{"formula": "La8ScIn2", "sg": "Immm", "xc": "r2SCAN", "elastic constant C11 [GPa]": 50.1, "elastic constant C12 [GPa]": 31.3, "elastic constant C13 [GPa]": 23.6, "elastic constant C22 [GPa]": 51.2, "elastic constant C23 [GPa]": 30.0, "elastic constant C33 [GPa]": 45.0}
{"formula": "Mg3In2Ga2", "sg": "P-1", "xc": "r2SCAN", "small-sphere absorption in water over the 400–700 nm range [μm²/μm³]": 6.0, "small-sphere absorption in water over the 700–1350 nm range [μm²/μm³]": 2.0}
{"formula": "BaNi₂SnSb", "sg": "P4/nmm, no. 129", "xc": "r2SCAN", "number of electrons in occupied 5p states per Sn atom": 3.1, "Sn 5p-band center vs. E_F (occupied states) [eV]": -2.78, "number of electrons in occupied 5s states per Sb atom": 1.7, "Sb 5s-band center vs. E_F (occupied states) [eV]": -9.61, "number of electrons in occupied 5p states per Sb atom": 4.1, "Sb 5p-band center vs. E_F (occupied states) [eV]": -3.13}
{"formula": "Y₂NiIrAl", "sg": "Imm2, no. 44", "case": "193Ir Mössbauer spectrum", "xc": "r2SCAN", "δ_IS (Ir, rel. to Ir metal) [mm/s]": 1.67}